Computed values

1. Nb6Mo5Rh in Immm, (001) surface, 6.8 Å film: DFT-HSE06 (remark: doubtful: it includes the strain energy of another functional's geometry) γ_surf 3.3 J/m²
2. TaZr3N2 in Cmcm, no. 63, (100) surface plane, thickness t = 11.4 Å: DFT-r2SCAN γ_surf 2.4 J/m²
3. Zn4KP3 in R-3m, no. 166, (11-20) surface plane, thickness t = 10.0 Å: DFT-HSE06 γ_surf 0.5 J/m²
4. InAuSc in P63/mmc, no. 194, (10-10) surface plane, thickness t = 12.4 Å: DFT-HSE06 (remark: doubtful: it includes the strain energy of another functional's geometry) γ_surf 1.3 J/m²
5. Cu5Au4Ni in P4/mmm, no. 123, (110) surface plane, thickness t = 8.2 Å: DFT-HSE06 (remark: doubtful: it includes the strain energy of another functional's geometry) γ_surf 1.2 J/m²
6. RuPd5GeSi2 in Amm2, (110) surface, 6.9 Å film: r2SCAN-L (remark: doubtful: it includes the strain energy of another functional's geometry) γ_surf 1.4 J/m²
7. KNa2P in Pmmn, (100) surface, 4.9 Å film: HSE12 (remark: doubtful: it includes the strain energy of another functional's geometry) γ_surf 0.4 J/m²
8. Zn5FeSc6 in Immm, no. 71, (001) surface plane, thickness t = 20.6 Å: vdW-DF3-opt2 (remark: doubtful: it includes the strain energy of another functional's geometry) γ_surf 1.5 J/m²
9. Ba2PoMnO6 in Fm-3m, no. 225, (110) surface plane, thickness t = 5.8 Å: vdW-DF-C09 (remark: not the ground state; doubtful: it includes the strain energy of another functional's geometry) γ_surf 1.3 J/m²
10. InNaFr2F6 in Fm-3m, no. 225, (110) surface plane, thickness t = 6.4 Å: PET-MAD-S 1.6 (machine-learned potential) γ_surf 0.4 J/m²
11. LaPd2Ga2 in P4/nmm, (100) surface, 8.8 Å film: WC (remark: doubtful: it includes the strain energy of another functional's geometry) γ_surf 1.3 J/m²
12. In6Ir4Sr in I-42m, no. 121, (001) surface plane, thickness t = 10.0 Å: optB88-vdW (remark: doubtful: it includes the strain energy of another functional's geometry) γ_surf 1.5 J/m²